First-principles data

- aqueous cleavage of the Si-C bond of Si(OH)3-CH=CH2 (a cluster model of a low-k film, as made or after a plasma) by F⁻, extra explicit waters: 3, etchant: 1 M, mechanism: associative: LC-ωPBE-D3(BJ)/SMD//B3LYP-D4 (remark: this method missed its lab check) Gibbs energy of the reactant complex relative to the separated reactants (25 °C) 23.7 kJ/mol, Gibbs energy of the first transition state relative to the separated reactants (Si-F forms, 25 °C) 61.6 kJ/mol, Gibbs energy of the intermediate relative to the separated reactants (adduct, 25 °C) 50.1 kJ/mol, Gibbs energy of the second transition state relative to the separated reactants (Si-C breaks and 2 H transfers, 25 °C) 157.8 kJ/mol, Gibbs energy of the product complex relative to the separated reactants (25 °C) -54.3 kJ/mol
- the aqueous cleavage of the Si-N bond of Si(OH)3-NHSi(OH)3 (a cluster model of silicon nitride) by water, 3 further explicit waters, in pure water, associative path: PBE0-D3(BJ)/SMD//B3LYP-D4 (remark: this method missed its lab check) Gibbs energy of the reactant complex relative to the separated reactants (25 °C) 2.0 kJ/mol, Gibbs energy of the first transition state relative to the separated reactants (Si-O forms, 25 °C) 63.9 kJ/mol, Gibbs energy of the first intermediate relative to the separated reactants (adduct, 25 °C) 59.6 kJ/mol, Gibbs energy of the second transition state relative to the separated reactants (2 H transfers, 25 °C) 63.6 kJ/mol, Gibbs energy of the second intermediate relative to the separated reactants (adduct, 25 °C) 21.3 kJ/mol, Gibbs energy of the third transition state relative to the separated reactants (Si-N breaks, 25 °C) 25.5 kJ/mol
- HF2⁻-induced splitting of Si(OH)3-OSi(OH)F2 (SiO2 model cluster) at its Si–O bond under aqueous conditions, extra explicit waters: 3, etchant: 1 M, mechanism: associative: ωB97M-V/C-PCM//B3LYP-D4 (remark: this method missed its lab check) Gibbs energy of the reactant complex relative to the separated reactants (25 °C) 0.1 kJ/mol, Gibbs energy of the first transition state relative to the separated reactants (Si-F forms, 25 °C) 18.7 kJ/mol, Gibbs energy of the intermediate relative to the separated reactants (adduct, 25 °C) 6.6 kJ/mol, Gibbs energy of the second transition state relative to the separated reactants (Si-O breaks and H transfer, 25 °C) 30.4 kJ/mol, Gibbs energy of the product complex relative to the separated reactants (25 °C) -13.3 kJ/mol
- neutral aqueous hydrolysis of Ge(GeH3)(SiH3)(OH)–SiH3 (a cluster mimicking SiGe) at the Ge–Si bond, extra explicit H2O: 3, medium: pure water, mechanism: direct with no adduct: PBE0-D3(BJ)/SMD//B3LYP-D4 (remark: this method missed its lab check) Gibbs energy of the reactant complex relative to the separated reactants (25 °C) 9.7 kJ/mol, Gibbs energy of the transition state relative to the separated reactants (Ge-O forms, Ge-Si breaks and H transfer, 25 °C) 161.6 kJ/mol, Gibbs energy of the product complex relative to the separated reactants (25 °C) 16.4 kJ/mol
- cleavage of the In–N bond by H3PO4 in water for the In(OH)2(H2O)-NH2 cluster model of InN, 3 additional explicit waters, etchant concentration 1 mol/L, via initial coordination of the entering group to the metal: LC-ωPBE-D3(BJ)/SMD//B3LYP-D4 (remark: this method missed its lab check; includes the metal's uptake of water; the metal may hold too few waters) Gibbs energy of the reactant complex relative to the separated reactants (25 °C) -37.4 kJ/mol, Gibbs energy of the first transition state relative to the separated reactants (In-O forms, 25 °C) -27.9 kJ/mol, Gibbs energy of the intermediate relative to the separated reactants (with the bond whole and a new group other than water on the metal, 25 °C) -70.2 kJ/mol, Gibbs energy of the second transition state relative to the separated reactants (In-N breaks, 25 °C) -6.4 kJ/mol, Gibbs energy of the product complex relative to the separated reactants (25 °C) -48.3 kJ/mol
- the aqueous cleavage of the Si-O bond of Si(OSiH3)2(CH3)-OSiH3 (a cluster model of a low-k organosilicate) by HF, 3 further explicit waters, etchant at 1 mol/L, associative path: DLPNO-CCSD(T)/CBS//B3LYP-D4 plus ωB97M-V/SMD solvation (remark: this method missed its lab check) Gibbs energy of the reactant complex relative to the separated reactants (25 °C) 34.7 kJ/mol, Gibbs energy of the first transition state relative to the separated reactants (Si-F forms and 2 H transfers, 25 °C) 87.1 kJ/mol, Gibbs energy of the intermediate relative to the separated reactants (adduct, 25 °C) 77.7 kJ/mol, Gibbs energy of the product complex relative to the separated reactants (25 °C) 25.9 kJ/mol
- the aqueous oxidation of the Si-Si bond of SiH2(OH)-Si(SiH3)2GeH3 (a cluster model of SiGe) by H2O2, 3 further explicit waters, etchant at 1 mol/L, multistep oxidation: ωB97M-V/SMD//B3LYP-D4 (remark: this method missed its lab check) Gibbs energy of the reactant complex relative to the separated reactants (25 °C) 21.8 kJ/mol, Gibbs energy of the first intermediate relative to the separated reactants (adduct, 25 °C) 76.7 kJ/mol, Gibbs energy of the second intermediate relative to the separated reactants (adduct, 25 °C) 43.5 kJ/mol, Gibbs energy of the third transition state relative to the separated reactants (Si-O forms, Si-Si breaks, O-O breaks and H transfer, 25 °C) 85.6 kJ/mol, Gibbs energy of the product complex relative to the separated reactants (25 °C) -480.2 kJ/mol
- the aqueous cleavage of the Si-C bond of Si(OH)3-C2H5 (a cluster model of a low-k film, as made or after a plasma) by HF, 3 further explicit waters, etchant at 1 mol/L, associative path: LC-ωPBE-D3(BJ)/SMD//B3LYP-D4 (remark: this method missed its lab check) Gibbs energy of the reactant complex relative to the separated reactants (25 °C) 24.4 kJ/mol, Gibbs energy of the first transition state relative to the separated reactants (Si-F forms and H transfer, 25 °C) 80.3 kJ/mol, Gibbs energy of the intermediate relative to the separated reactants (adduct, 25 °C) 66.8 kJ/mol, Gibbs energy of the second transition state relative to the separated reactants (Si-C breaks and H transfer, 25 °C) 165.6 kJ/mol, Gibbs energy of the product complex relative to the separated reactants (25 °C) -92.7 kJ/mol
- aqueous cleavage of the In-O bond of [In(OH)3-OSi(OH)3]⁻ (a cluster model of a silicate of In) by F⁻, 3 additional explicit waters, etchant concentration 1 mol/L, via initial coordination of the entering group to the metal: LC-ωPBE-D3(BJ)/SMD//B3LYP-D4 (remark: this method missed its lab check; continuum solvation is poor at so high a charge; includes the metal's uptake of water; the metal may hold too few waters; forms with a further bridge, which can be much lower, were left out) Gibbs energy of the reactant complex relative to the separated reactants (25 °C) 22.3 kJ/mol, Gibbs energy of the first transition state relative to the separated reactants (In-F forms, 25 °C) 34.8 kJ/mol, Gibbs energy of the first intermediate relative to the separated reactants (with the bond whole and a new group other than water on the metal, 25 °C) 17.7 kJ/mol, Gibbs energy of the second transition state relative to the separated reactants (2 H transfers, 25 °C) 48.7 kJ/mol, Gibbs energy of the second intermediate relative to the separated reactants (with the bond whole and a new group other than water on the metal, 25 °C) 44.7 kJ/mol, Gibbs energy of the third transition state relative to the separated reactants (In-O breaks, 25 °C) 48.7 kJ/mol
- the aqueous cleavage of the Si-N bond of Si(NH2)2F-NHSiH3 (a cluster model of silicon nitride) by HF, 3 further explicit waters, etchant at 1 mol/L, associative path: ωB97M-V/SMD//B3LYP-D4 (remark: this method missed its lab check) Gibbs energy of the reactant complex relative to the separated reactants (25 °C) 20.2 kJ/mol, Gibbs energy of the first transition state relative to the separated reactants (Si-F forms, 25 °C) 25.1 kJ/mol, Gibbs energy of the first intermediate relative to the separated reactants (adduct, 25 °C) -48.6 kJ/mol, Gibbs energy of the second transition state relative to the separated reactants (Si-O forms, 25 °C) 6.2 kJ/mol, Gibbs energy of the second intermediate relative to the separated reactants (adduct, 25 °C) 2.9 kJ/mol, Gibbs energy of the third transition state relative to the separated reactants (3 H transfers, 25 °C) 7.1 kJ/mol
- aqueous oxidation of the Si-B bond of Si(OH)3-BH3⁻ (a cluster model of boron-doped silicon) by peracetic acid, microsolvated by 3 additional waters, 1 mol/L etchant, concerted oxidation: ωB97M-V/SMD//B3LYP-D4 (remark: this method missed its lab check) Gibbs energy of the reactant complex relative to the separated reactants (25 °C) 16.2 kJ/mol, Gibbs energy of the transition state relative to the separated reactants (Si-O forms, B-O forms, Si-B breaks and O-O breaks, 25 °C) 105.6 kJ/mol, Gibbs energy of the product complex relative to the separated reactants (25 °C) -494.2 kJ/mol
- HF2⁻-induced splitting of GeH3-SiH3 (SiGe model cluster) at its Ge–Si bond under aqueous conditions, extra explicit H2O: 3, etchant: 1 mol/L, pathway: direct, no adduct: LC-ωPBE-D3(BJ)/SMD//B3LYP-D4 (remark: this method missed its lab check) Gibbs energy of the reactant complex relative to the separated reactants (25 °C) 26.7 kJ/mol, Gibbs energy of the transition state relative to the separated reactants (Ge-F forms, Ge-Si breaks and H transfer, 25 °C) 175.8 kJ/mol, Gibbs energy of the product complex relative to the separated reactants (25 °C) 24.0 kJ/mol